Computed values

formula & symmetry & theory & lowest zone-center optical phonon frequency (negative if imaginary) [cm^-1] \\
\hline
monoclinic Al2Ti2O7 & C2/m, no. 12 & SevenNet-l3i5 (machine-learned potential) & -195.5 \\